First-principles data

B2GP-PLYP-D3(BJ)//ωB97X-D3(BJ) predicts that gaseous Fe(PF3) (name: (trifluorophosphine)iron) (remark: not checked against measurements; a ground state's spin is unsure; spin-contaminated) has a vertical electron affinity of 0.78 eV and an adiabatic electron affinity of 0.86 eV.

ωB97M-V//ωB97X-D3(BJ) predicts that gaseous GeBrI2 (name: bromodiiodogermyl radical) (remark: not checked against measurements; probably a little low, as the bonds to iodine come out too short) has a vertical electron affinity of 3.01 eV and an anion vertical detachment energy of 4.15 eV.

PBE0-D3(BJ)//ωB97X-D3(BJ) predicts that gaseous Ta(NEt)I3 (name: (ethylimido)triiodotantalum) (remark: not checked against measurements; probably a little low, as the bonds to iodine come out too short) has a vertical electron affinity of 1.33 eV and an anion vertical detachment energy of 1.85 eV.

B2GP-PLYP-D3(BJ)//ωB97X-D3(BJ) predicts that gaseous IrCl (name: iridium monochloride) (remark: not checked against measurements; includes a large, rough spin-orbit shift) has a vertical electron affinity of 1.66 eV.

ωB97M-V//ωB97X-D3(BJ) predicts that gaseous IrI(CO) (name: carbonyliodoiridium) (remark: not checked against measurements; a ground state's spin is unsure; probably a little low, as the bonds to iodine come out too short) has a vertical electron affinity of 3.04 eV.

B2GP-PLYP-D3(BJ)//ωB97X-D3(BJ) predicts that gaseous Ru(CO)(PH3) (name: carbonyl(phosphine)ruthenium) (remark: not checked against measurements; a ground state's spin is unsure; spin-contaminated) has a vertical electron affinity of 0.69 eV.

r2SCAN-D4//ωB97X-D3(BJ) gives gaseous SbCl2I (name: dichloroiodoantimony) (remark: not checked against measurements; probably a little low, as the bonds to iodine come out too short) a vertical electron affinity of 0.71 eV and an anion vertical detachment energy of 3.47 eV.

B2GP-PLYP-D3(BJ)//ωB97X-D3(BJ) predicts that gaseous RhOCl (name: chlorooxorhodium) (remark: not checked against measurements; spin-contaminated) has a vertical electron affinity of 2.31 eV.

r2SCAN-D4//ωB97X-D3(BJ) predicts that gaseous SnI (name: tin monoiodide) (remark: not checked against measurements; probably a little low, as the bonds to iodine come out too short) has a vertical electron affinity of 1.40 eV and an anion vertical detachment energy of 1.60 eV.

B2GP-PLYP-D3(BJ)//ωB97X-D3(BJ) gives gaseous BClBr2 (name: dibromochloroborane) (remark: not checked against measurements) a vertical electron affinity of 0.08 eV, an adiabatic electron affinity of 0.73 eV and an anion vertical detachment energy of 1.84 eV.

ωB97M-V//ωB97X-D3(BJ) predicts that gaseous W(NtBu)(NMe2) (name: (tert-butylimido)(dimethylamido)tungsten) (remark: not checked against measurements; a ground state's spin is unsure) has a vertical electron affinity of 1.10 eV, an adiabatic electron affinity of 1.20 eV and an anion vertical detachment energy of 1.28 eV.

ωB97M-V//ωB97X-D3(BJ) predicts that gaseous Co(SiCl3) (name: (trichlorosilyl)cobalt) (remark: not checked against measurements; spin-contaminated) has a vertical electron affinity of 1.40 eV.

ωB97M-V//ωB97X-D3(BJ) predicts that gaseous CdI2 (name: cadmium diiodide) (remark: not checked against measurements; probably a little low, as the bonds to iodine come out too short) has a vertical electron affinity of 0.60 eV and an anion vertical detachment energy of 2.44 eV.

r2SCAN-D4//ωB97X-D3(BJ) predicts that gaseous CuCl(vtms) (name: chloro(vinyltrimethylsilane)copper) (remark: not checked against measurements) has a vertical electron affinity of 0.32 eV, an adiabatic electron affinity of 0.80 eV and an anion vertical detachment energy of 1.14 eV.

ωB97M-V//ωB97X-D3(BJ) predicts that gaseous PbOCl (name: chlorooxolead) (remark: not checked against measurements; unsure, as CCSD(T) disagrees) has a vertical electron affinity of 2.48 eV.

ωB97M-V//ωB97X-D3(BJ) predicts that gaseous CuH(hfac) (name: (hexafluoroacetylacetonato)hydridocopper) (remark: not checked against measurements; the double hybrid and the other functionals disagree) has a vertical electron affinity of 2.39 eV, an adiabatic electron affinity of 2.91 eV and an anion vertical detachment energy of 3.54 eV.

CCSD(T)//ωB97X-D3(BJ) predicts that gaseous MoSF (name: fluorosulfidomolybdenum) (remark: not checked against measurements) has a vertical electron affinity of 1.51 eV.

PBE0-D3(BJ)//ωB97X-D3(BJ) gives gaseous TaCl2I (name: dichloroiodotantalum) (remark: not checked against measurements; a ground state's spin is unsure; probably a little low, as the bonds to iodine come out too short) a vertical electron affinity of 1.41 eV.

r2SCAN-D4//ωB97X-D3(BJ) gives gaseous TiCp (name: (cyclopentadienyl)titanium) (remark: not checked against measurements; a ground state's spin is unsure; an electronic state is unsure) a vertical electron affinity of 0.42 eV, an adiabatic electron affinity of 0.38 eV and an anion vertical detachment energy of 0.43 eV.

ωB97M-V//ωB97X-D3(BJ) predicts that gaseous GeF3I (name: trifluoroiodogermane) (remark: not checked against measurements; probably a little low, as the bonds to iodine come out too short) has a vertical electron affinity of 0.65 eV and an anion vertical detachment energy of 3.57 eV.

ωB97M-V//ωB97X-D3(BJ) gives gaseous SrI (name: strontium monoiodide) (remark: not checked against measurements; the neutral has a lower form; probably a little low, as the bonds to iodine come out too short) a vertical electron affinity of 1.19 eV.

ωB97M-V//ωB97X-D3(BJ) predicts that gaseous Mo(acac) (name: (acetylacetonato)molybdenum) (remark: not checked against measurements; a ground state's spin is unsure; spin-contaminated) has a vertical electron affinity of 0.35 eV, an adiabatic electron affinity of 0.71 eV and an anion vertical detachment energy of 0.93 eV.

PBE0-D3(BJ)//ωB97X-D3(BJ) predicts that gaseous GeCl2I (name: dichloroiodogermyl radical) (remark: not checked against measurements; probably a little low, as the bonds to iodine come out too short) has a vertical electron affinity of 2.87 eV and an anion vertical detachment energy of 4.14 eV.

CCSD(T)//ωB97X-D3(BJ) predicts that gaseous RhI(CO)3 (name: tricarbonyliodorhodium) (remark: not checked against measurements; probably a little low, as the bonds to iodine come out too short) has a vertical electron affinity of 1.09 eV and an anion vertical detachment energy of 2.50 eV.

ωB97M-V//ωB97X-D3(BJ) predicts that gaseous MoCl3I (name: trichloroiodomolybdenum) (remark: not checked against measurements; probably a little low, as the bonds to iodine come out too short) has a vertical electron affinity of 2.23 eV and an anion vertical detachment energy of 3.64 eV.

PBE0-D3(BJ)//ωB97X-D3(BJ) predicts that gaseous SeI (name: selenium monoiodide) (remark: not checked against measurements; probably a little low, as the bonds to iodine come out too short) has a vertical electron affinity of 2.28 eV and an anion vertical detachment energy of 2.40 eV.

ωB97M-V//ωB97X-D3(BJ) predicts that gaseous Rh(C2H4) (name: (ethylene)rhodium) (remark: not checked against measurements; spin-contaminated) has a vertical electron affinity of 0.27 eV, an adiabatic electron affinity of 0.30 eV and an anion vertical detachment energy of 0.30 eV.

B2GP-PLYP-D3(BJ)//ωB97X-D3(BJ) gives gaseous PtCl4 (name: platinum tetrachloride) (remark: not checked against measurements) a vertical electron affinity of 4.79 eV, an adiabatic electron affinity of 4.95 eV and an anion vertical detachment energy of 5.03 eV.

ωB97M-V//ωB97X-D3(BJ) predicts that gaseous ReO3(OH) (name: hydroxotrioxorhenium) (remark: not checked against measurements; unsure, as CCSD(T) disagrees) has a vertical electron affinity of 1.02 eV and an anion vertical detachment energy of 2.68 eV.

r2SCAN-D4//ωB97X-D3(BJ) gives gaseous NiI (name: nickel monoiodide) (remark: not checked against measurements; probably a little low, as the bonds to iodine come out too short) a vertical electron affinity of 1.58 eV.

B2GP-PLYP-D3(BJ)//ωB97X-D3(BJ) gives gaseous PtMe (name: methylplatinum) (remark: not checked against measurements; includes a large, rough spin-orbit shift) a vertical electron affinity of 1.54 eV, an adiabatic electron affinity of 1.58 eV and an anion vertical detachment energy of 1.57 eV.

r2SCAN-D4//ωB97X-D3(BJ) gives gaseous GeMeI2 (name: diiodo(methyl)germanium) (remark: not checked against measurements; probably a little low, as the bonds to iodine come out too short) a vertical electron affinity of 2.08 eV and an anion vertical detachment energy of 3.30 eV.